Formula  Case  Functional  Remark  Energy relative to the start at s = 0.3 Å [meV per 5-atom cell]  Energy relative to the start at s = 0.6 Å [meV per 5-atom cell]  Energy relative to the start at s = 0.91 Å [meV per 5-atom cell]  Energy relative to the start at s = 1.22 Å [meV per 5-atom cell]  Energy relative to the start at s = 1.46 Å [meV per 5-atom cell]  Energy relative to the start at s = 1.84 Å [meV per 5-atom cell]
In2S3 analogue of monolayer α-In2Se3  at +2% biaxial strain, uniform polarization reversal at fixed lattice, starting with the fourfold metal below and sixfold above, s is the path length over all atoms  r2SCAN+rVV10  not checked against measurements  5.0  16.7  30.8  40.7  43.0  37.8